Calculated properties

[optB86b-vdW] HfSTe in P3m1, no. 156, atomically thin sheet, 2-layer (remark: doubtful): work function φ = 4.8 eV
[GGA-PBEsol] rock-salt TiN in Fm-3m, (001) surface, 4.2 Å film: work function φ = 2.7 eV; vs experimental value: TiN (Fm-3m): work function 3.75 eV
[RPBE] TiNiSi4 in R-3m, no. 166, (11-20) surface plane, d_slab = 7.3 Å: work function φ = 4.3 eV
[GGA-PBEsol] HfZrC2 in R-3m, no. 166, (10-10) surface plane, d_slab = 5.7 Å: work function φ = 4.0 eV
[GGA-PBE] W4Re in C2/m, (100) surface, 19.4 Å film: work function φ = 4.3 eV
[GGA-PBE] HfSnO4 in Cmmm, no. 65, (010) surface plane, d_slab = 3.4 Å: work function φ = 6.1 eV
[GGA-PBE] Fe2PtPd in Pmmm, no. 47, (110) surface plane, d_slab = 4.3 Å: work function φ = 4.8 eV
[GGA-PBEsol] TiTa2Nb2N5 in C2/m, no. 12, (100) surface plane, d_slab = 13.9 Å: work function φ = 3.3 eV
[GGA-PBE] Pt3PdBi8 in R-3, no. 148, (0001) surface plane, d_slab = 7.8 Å: work function φ = 4.1 eV
[r²SCAN] MnP-type NiSi in Pnma, (001) surface, 13.8 Å film: work function φ = 4.5 eV; vs experimental value: NiSi (Pnma): work function 4.84 eV (approximate value)
[GGA-PBE] AgCdSb in F-43m, no. 216, (110) surface plane, d_slab = 6.9 Å: work function φ = 4.5 eV
[GGA-PBE] CoFe in R-3m, no. 166, (11-20) surface plane, d_slab = 8.9 Å: work function φ = 4.2 eV
[GGA-PBE] WMo2 in Fmmm, no. 69, (010) surface plane, d_slab = 9.0 Å: work function φ = 4.7 eV
[PBE+rVV10L] WReSe4 in Cm, no. 8, atomically thin sheet, number of layers: 1: work function φ = 4.4 eV
[GGA-PBEsol] CaSiGe in R3m, no. 160, (11-20) surface plane, d_slab = 11.7 Å: work function φ = 3.1 eV
[GGA-PBEsol] SrPtZnGa in R3m, no. 160, (11-20) surface plane, d_slab = 8.7 Å: work function φ = 3.6 eV